YCoRuGe2 (100) in I-4m2, #119, slab thickness = 8.1 Å by GGA-PBEsol -> surface energy γ 2.05 J/m²
ScAuCuGa (110) in F-43m, #216, slab thickness = 6.7 Å by r²SCAN+SOC (remark: doubtful: it includes the strain energy of another functional's geometry) -> surface energy γ 1.25 J/m²